Formula	Symmetry	System	Method	Remark	Result	experiment
amorphous As46Te54	-	-	r2SCAN	-	static k value 20.262	-
MgGeAs2(001)/InAs(100) heterostructure	-	-	r²SCAN+rVV10 with HSE06 band edges	not checked against measurements	barrier height for holes going from MgGeAs2 to InAs -0.25 eV	-
CePuI4	Imma	-	r²SCAN+U	-	⟨V_Bader⟩(Ce) 25.5 Å3; ⟨V_Bader⟩(Pu) 25.8 Å3; ⟨V_Bader⟩(I) 51.0 Å3	-
Ga30As5S65 glass	-	-	r²SCAN with HSE06's shift	-	calculated band gap energy by the Tauc method 2.428 eV	-
Eu2ZnP2	Cmc2_1	-	r²SCAN+U	-	Curie–Weiss temperature 30 K	-
Ge0.75Ir0.25O2	P4_2/mnm	random-alloy phase	r2SCAN	-	mean abs. μ_spin in Ir spheres 0.35 Bohr magnetons	-
LuAl3C3	P63/mmc	holes	HSE06 + spin-orbit coupling	-	maximum PF/τ at 600 K 15 ×10¹⁰ W/(m K² s); maximum PF/τ at 900 K 29 ×10¹⁰ W/(m K² s)	-
Ag3ClF4	Cc	-	r²SCAN shifted to the HSE06 gap	-	refractive index n (λ = 589 nm) 1.11	-
KSb2(PO4)(SO4)2	P-1	holes	r²SCAN + spin-orbit coupling	The holes are so heavy that they may hop rather than move in bands, which the calculation assumes	maximum PF/τ at 900 K 11 ×10¹⁰ W/(m K² s)	-
MgCoMn3O8	Cm	-	r²SCAN+U shifted to the HSE06 gap	-	calculated excess of the optical onset over the energy gap 0.13 eV; direct absorption onset at α = 10 μm⁻¹ 3.24 eV; direct optical absorption coefficient α at λ = 589 nm 2.7 per μm; photovoltaic efficiency limit of a 0.5 μm film from direct optical transitions 21.7 %	-
Zr4VRu5	P4/mmm	-	r²SCAN + spin-orbit coupling	-	magneto-crystalline anisotropy energy density K_MCA 0.069 MJ/m³; magnetic anisotropy energy (MAE) 0.071 meV per magnetic atom	-
Sb16Te13.4Se70.6 glass	-	-	r²SCAN+D3	a learned potential made the glass; the network and its density may be an artifact of the potential	calculated energy gap excluding band tails 1.387 eV	-
In4As3P	Pmm2	As-on-In antisite defect (AsIn), Wyckoff site 1a, x = 0, y = 0, z = 0	HSE06	further charges may be stable	(2+/+) CTL above the VBM 0.46 eV; (2+/+) CTL below the CBM 0.17 eV	-
Cd2B2O5	P-1	native B interstitial (B_i), under the most favorable growth conditions for the defect	r²SCAN with HSE06 band edges	further charges may be stable	E_form (EF at midgap) 1.90 eV	-
Mg6PdPt2	P-3m1	-	r2SCAN	-	Vzz(Pt) -2.38 ×10²¹ V/m²; EFG asymmetry parameter η at the Pt site 0.00	-
MgAlON	Pca2_1	neutral Al monovacancy (VAl), aluminum chemical potential at its upper limit	r2SCAN	-	defect formation energy 9.54 eV	-
2H-CuScO2	-	-	GW (G0W0@r²SCAN)	-	calculated bandgap energy 3.85 eV	CuScO2 (phase not stated): optical gap = 3.3 eV
Ti4Ir2In5	P2/m	-	r2SCAN	-	stiffness coefficient c46 2.4 GPa	-
CuAuSn3	P-1	-	r2SCAN	-	Au quadrupolar coupling constant CQ (absolute value) 80.8 MHz; highest NQR transition frequency for Au 40.8 MHz	-
SnGeTe2	Pm	-	r²SCAN+rVV10	-	1D u_rms(Sn) at 0 K 0.044 Å; 1D u_rms(Ge) at 0 K 0.052 Å; 1D u_rms(Te) at 0 K 0.042 Å	-
R-3m Bi2Te2Se(0001) on P6/mmm Li3N(10-10)	-	-	r²SCAN+rVV10 with HSE06 band edges	this method missed its lab check	barrier height for holes going from Bi2Te2Se to Li3N -0.33 eV; barrier height for electrons going from Li3N to Bi2Te2Se -2.09 eV	-
AuZrTe2	Amm2	-	r²SCAN+rVV10	-	Vzz(Au) -7.14 ×10²¹ V/m²; EFG asymmetry parameter η at the Au site 0.03; Au quadrupolar coupling constant CQ (absolute value) 94.5 MHz; highest NQR transition frequency for Au 47.3 MHz	-
Ag2AuSiSe4	I-42m	Mössbauer signal from 197Au nuclei	r²SCAN+rVV10	-	electric quadrupole splitting at the gold nucleus 1.22 mm/s; Vzz(Au) 11.5 ×10²¹ V/m²; EFG asymmetry parameter η at the Au site 0.00	-
Co2IrGa3	P4/mmm	-	r²SCAN + spin-orbit coupling	-	magneto-crystalline anisotropy energy density K_MCA 0.46 MJ/m³; magnetic anisotropy energy (MAE) 0.11 meV per magnetic atom	-